First-principles data

Compound & Symmetry & System & Theory & Remark & Result \\
\hline
amorphous In-Ga oxide (In:Ga = 1:5) & - & O atom (of a hydroxyl; neighbours Ga at 1.91 Å (which has 4 O), Ga at 1.97 Å (5 O); H at 0.999 Å; 1.0 Å from the defect) at interstitial H (charge +1; as a hydroxyl; nearest metals Ga at 2.3 Å, Ga at 2.4 Å, Ga at 2.5 Å, In at 3.1 Å and In at 3.2 Å), 1 eV broadening, energy scale calibrated to ZnO's measured peak & LAK with a full core hole on r²SCAN geometries & such values missed their lab check; a learned potential made the glass & O K-edge absorption onset at a cross section of 0.25 Mb 534.23 eV; absorption-weighted mean photon energy ⟨E⟩ at the O K edge from 528 to 548 eV 539.59 eV; oxygen K-shell absorption peak energy E_p (only peak) 539.1 eV \\
non-crystalline In-Ga oxide of metal composition In:Ga = 1:2 & - & Ga atom (neighbours O at 1.81, 1.85 and 1.90 Å; H at 1.58 Å; nearest metal In at 2.95 Å; 1.58 Å from the defect) at an O vacancy holding one H (charge 0; as H on metal; the missing O was bonded to 1 In and 3 Ga; nearest metals Ga at 1.4 Å, Ga at 2.2 Å, In at 2.3 Å, Ga at 2.7 Å and Ga at 3.3 Å) & LAK on r²SCAN geometries & not checked against measurements; a learned potential made the glass; it may ionize in a larger cell; the isotropic part lacks core polarization; this form is never the stable one in HSE06 & isotropic component of the ⁶⁹Ga hyperfine coupling tensor 919 MHz; ⁶⁹Ga principal hyperfine coupling (smallest in magnitude) 891 MHz; principal value of A(⁶⁹Ga) with the second-largest magnitude 891 MHz; principal ⁶⁹Ga hyperfine coupling constant of largest magnitude 977 MHz \\
orthorhombic antipolar Hf0.5Zr0.5O2 (space group No. 61, Pbca) containing terbium on 6.25% of its cation sites and charge-balancing oxygen vacancies on 1.56% of its O sites & - & zero stress, one Hf15Zr15Tb2O63 special quasirandom structure (SQS) & HSE06 on r²SCAN+rVV10 geometries & not checked against measurements; 4f levels left out & highest occupied state relative to that of the ferroelectric Pca2_1 phase (anion alignment) -0.09 eV; conduction band minimum relative to that of the polar Pca21 phase (aligned at the anions) 0.06 eV \\
orthorhombic antipolar ZrO2 (space group No. 61, Pbca) containing yttrium on 12.5% of its cation sites and charge-balancing oxygen vacancies on 3.12% of its O sites & - & +2% biaxial strain relative to the polar phase's (001) plane, lowest-energy orientation for this phase, one Zr28Y4O62 SQS cell & GGA-PBEsol & not checked against measurements; a more distorted form of the stress-free polar phase is lower & ΔE relative to the polar Pca2_1 film -26.1 meV per formula unit \\
amorphous indium gallium zinc oxide with an atomic ratio of In:Ga:Zn = 2:3:1 & - & O atom (of a hydroxyl; neighbours Zn at 1.88 Å (which has 4 O), In at 2.11 Å (6 O); H at 0.980 Å; 0.98 Å from the defect) at interstitial H (charge -1; as a hydroxyl; nearest metals Zn at 2.3 Å, Ga at 2.5 Å, In at 2.7 Å, In at 3.0 Å and Ga at 3.1 Å) & r²SCAN ΔSCF & a learned potential made the glass; it may ionize in a larger cell; metals trap two of the electrons, and in HSE06 such forms are almost never as stable as charge +1; includes a lasting rearrangement of the glass; without the cell's charged background, about 0.2 eV higher per unit of positive charge & XPS chemical shift ΔE_b of the O 1s level relative to its mean in the defect-free film 0.70 eV \\
pseudomorphic Si0.5Ge0.5/Si(001) & - & Si atom (bonded to 4 Si at 2.35 to 2.62 Å; 2.1 Å from the defect's centre; 0.7 Å into the Si from the interface) at a Si vacancy (charge -2; 2.0 Å into the Si from the interface) in a stack & HSE06 ΔSCF & atoms' shifts narrowly missed their lab check; one small model of the interface; the frozen core made Si's shifts 12% too large in test molecules; includes this model's interface dipole & Si 2p binding energy minus its average over interior sites of the Si0.5Ge0.5 without the defect -0.84 eV \\
cubic Y2O3 & Ia-3, no. 206 & O vacancy defect neighboring an Y vacancy defect, charge 0, spin 1/2, on the Y site with 6 O at a mean 2.28 Å, about C1 symmetry, nucleus: Y with 6 O at 2.21 to 2.36 Å, 2.34 Å from the atom with the most spin & DD-PBE0 on HSE06 geometries & this charge is never the stable one & atomic spin population (Voronoi partitioning) -0.007 electrons \\
LiF(100) & - & reaction Li* + F* + DME(g) → Li vacancy + LiF(DME)(g) (DME = 1,2-dimethoxyethane) at a top Li atom (originally bonded to 5 F), 1.18 nm² cell & rev-vdW-DF2//r²SCAN+rVV10 & not checked against measurements & ΔE_overall per atom removed 2.67 eV \\
monoclinic HfO2 & P21/c, no. 14 & substitutional Zr on the Hf site neighboring an O self-interstitial, charge +1, spin 1/2, about C1 symmetry, nucleus: Zr with 8 O at 2.10 to 2.29 Å, part of the defect, 2.18 Å from the atom with the most spin & HSE & this charge is never the stable one; the isotropic part is numerically unsure by about 3 MHz; the isotropic part lacks core polarization & zirconium-91 principal hyperfine coupling (smallest in magnitude) 8.96 MHz; intermediate-magnitude principal value of the ⁹¹Zr hyperfine tensor 9.66 MHz; ⁹¹Zr principal hyperfine coupling constant of largest magnitude 10.0 MHz \\
Ge-doped InAlP2 (P-4m2, 3.12% of In sites substituted, 3.4×10²⁰ cm⁻³) & - & ordered alloy, neutral dopants in a periodic supercell, undoped r2SCAN lattice parameters, without SOC & LAK on r²SCAN geometries & not checked against measurements & theoretical center of gravity of the minority-spin in-gap impurity band relative to the valence-band maximum 2.23 eV; theoretical E_min − E_V for the minority-spin impurity band in the band gap 1.98 eV; theoretical minority-spin in-gap impurity band maximum above the valence band edge 2.34 eV; occupied fraction of the minority-spin impurity band in the gap 2 %; fraction of the minority-spin in-gap impurity band localized on Ge 26 %; combined contribution of the sites adjacent to the Ge dopant to the spin-minority defect band in the gap 37 % \\
HfN & Fm-3m & Pt on Hf's site at the coherent twin boundary through the cations on (111) & PBEsol on r²SCAN geometries & not checked against measurements; the reference site may not be converged; a lower structure may be missing & E_seg at the site nearest the fault plane, negative for binding -0.027 eV; E_seg at the near-fault site favoured by r2SCAN but not by this method, negative for binding 0.192 eV \\
rock-salt MgO & - & substitutional B on the Mg site neighboring substitutional B on the Mg site, +1 charge state, S = 1/2, symmetry close to C2 & PBEsol on HSE06 geometries & this charge is never the stable one & combined contribution of all boron atoms to the net spin magnetisation 0.55 electrons; combined contribution of all magnesium atoms to the net spin magnetisation 0.04 electrons; combined contribution of all oxygen atoms to the net spin magnetisation 0.41 electrons \\